Simulation summary

| crystal | system | functional | remark | result |
|---|---|---|---|---|
| solution-phase reaction HF + [HfF(OH)5]²⁻ → H2O + [HfF2(OH)4]²⁻ (solvent: water) | - | ωB97M-V/C-PCM//B3LYP-D4 with no outer waters | not checked against measurements, and ωB97M-V/SMD's mean absolute error on binding constants is 8.1 log units | log K at 25 °C 14.5 |
| binding of neutral C2H2O4 to [As(OH)3] in water yielding [As(C2O4)(OH)] and 2 H2O | ligand, in any protonation state: oxalate | r2SCAN-D4/SMD//B3LYP-D4 with no outer waters | not checked against measurements, and ωB97M-V/SMD's mean absolute error on binding constants is 8.1 log units | log K at 25 °C -0.8 |
| aqueous equilibrium [MoO3(OH)]⁻ + C3H4O4 ⇌ [MoO2(C3H2O4)(OH)(H2O)]⁻ | ligand, in any protonation state: malonate | r2SCAN-D4/SMD//B3LYP-D4 with no outer waters | not checked against measurements, and ωB97M-V/SMD's mean absolute error on binding constants is 8.1 log units | log K at 25 °C 1.8 |
| [GeF2(OH)2(H2O)2](aq) + HF(aq) = [GeF3(OH)(H2O)2](aq) + H2O | - | ωB97M-V/SMD//B3LYP-D4 with 12 explicit outer waters plus a DLPNO-CCSD(T) correction found without them | not checked against measurements, and ωB97M-V/SMD's mean absolute error on binding constants is 1.8 log units | log K at 25 °C 5.3 |
| the aqueous equilibrium [Sb(OH)3] + C3H4O4 ⇌ [Sb(C3H2O4)(OH)(H2O)] + H2O | ligand, in any protonation state: malonate | ωB97M-V/SMD//B3LYP-D4 with no outer waters | not checked against measurements, and ωB97M-V/SMD's mean absolute error on binding constants is 8.1 log units | log K at 25 °C 0.3; standard-state reaction Gibbs free energy (25 °C) -1.6 kJ/mol |
| aqueous equilibrium [MoO2(OH)2(H2O)] + Cl⁻ + H⁺ ⇌ [MoO2Cl(OH)(H2O)2] | - | DLPNO-CCSD(T)/CBS//B3LYP-D4 plus ωB97M-V/SMD solvation with no outer waters and a literature proton hydration energy | not checked against measurements, and ωB97M-V/SMD's mean absolute error on binding constants is 8.1 log units | log K at 25 °C 7.7 |
| [Zr(OH)4(H2O)2](aq) + NH2OH(aq) = [Zr(NH2O)(OH)3(H2O)2](aq) + H2O | ligand, in any protonation state: hydroxylamine | ωB97M-V/C-PCM//B3LYP-D4 with no outer waters | not checked against measurements, and ωB97M-V/SMD's mean absolute error on binding constants is 8.1 log units | log K at 25 °C 0.8 |
| proton-assisted ligand exchange of aqueous [MoCl(OH)3(H2O)2] with Cl⁻ ([MoCl(OH)3(H2O)2] + Cl⁻ + H⁺ ⇌ [MoOCl2(H2O)3] + H2O) | - | PBE0-D3(BJ)/SMD//B3LYP-D4 with 12 explicit outer waters | not checked against measurements, and ωB97M-V/SMD's mean absolute error on binding constants is 1.8 log units | log K at 25 °C 0.4 |
| reaction [Hf(OH)6]²⁻ + C2H2O4 ⇌ [Hf(C2O4)(OH)4]²⁻ + 2 H2O in aqueous solution | ligand, in any protonation state: oxalate | ωB97M-V/SMD//B3LYP-D4 with 12 explicit outer waters | not checked against measurements, and ωB97M-V/SMD's mean absolute error on binding constants is 1.8 log units; a structure keeps a stray imaginary mode | log K at 25 °C 15.8; standard-state reaction Gibbs free energy (25 °C) -90.3 kJ/mol |
| [Zr(OH)4(H2O)2](aq) + NH3(aq) = [Zr(NH3)(OH)4(H2O)](aq) + H2O | - | ωB97M-V/SMD//B3LYP-D4 with 12 explicit outer waters | not checked against measurements, and ωB97M-V/SMD's mean absolute error on binding constants is 1.8 log units | log K at 25 °C 2.1; standard-state reaction Gibbs free energy (25 °C) -11.7 kJ/mol |
| [B(OH)3](aq) + H3PO4(aq) = [B(H2PO4)(OH)2](aq) + H2O | ligand, in any protonation state: phosphate | ωB97M-V/C-PCM//B3LYP-D4 with no outer waters | not checked against measurements, and ωB97M-V/SMD's mean absolute error on binding constants is 8.1 log units | log K at 25 °C -2.5 |
| binding of neutral C6H5NO2 to [WO2(OH)2(H2O)2] in water yielding [WO2(C6H4NO2)(OH)(H2O)] and 2 H2O | ligand, in any protonation state: picolinate | ωB97M-V/SMD//B3LYP-D4 with 12 explicit outer waters | not checked against measurements, and ωB97M-V/SMD's mean absolute error on binding constants is 1.8 log units | log K at 25 °C 1.9; standard-state reaction Gibbs free energy (25 °C) -10.8 kJ/mol |
| aqueous-phase conversion of [VO2(OH)2]⁻ to [VO2(C6H5O2)(OH)]⁻ by C6H6O2 with release of H2O | ligand, in any protonation state: catecholate | ωB97M-V/SMD//B3LYP-D4 with no outer waters | not checked against measurements, and ωB97M-V/SMD's mean absolute error on binding constants is 8.1 log units | log K at 25 °C 0.0; standard-state reaction Gibbs free energy (25 °C) 0.1 kJ/mol |
| the aqueous equilibrium [SbF2(OH)(H2O)2] + HF ⇌ [SbF3(H2O)2] + H2O | - | ωB97M-V/SMD//B3LYP-D4 with no outer waters | not checked against measurements, and ωB97M-V/SMD's mean absolute error on binding constants is 8.1 log units | log K at 25 °C 6.1; standard-state reaction Gibbs free energy (25 °C) -34.8 kJ/mol |
| [B(OH)3](aq) + H2O2(aq) = [B(HO2)(OH)2](aq) + H2O | ligand, in any protonation state: peroxide | ωB97M-V/SMD//B3LYP-D4 with no outer waters | not checked against measurements, and ωB97M-V/SMD's mean absolute error on binding constants is 8.1 log units | log K at 25 °C -2.5; standard-state reaction Gibbs free energy (25 °C) 14.0 kJ/mol |
| reaction [Ge(OH)6]²⁻ + H3PO4 ⇌ [Ge(HPO4)(OH)4]²⁻ + 2 H2O in aqueous solution | ligand, in any protonation state: phosphate | ωB97M-V/SMD//B3LYP-D4 with no outer waters | not checked against measurements, and ωB97M-V/SMD's mean absolute error on binding constants is 8.1 log units | log K at 25 °C 23.2; standard-state reaction Gibbs free energy (25 °C) -132.3 kJ/mol |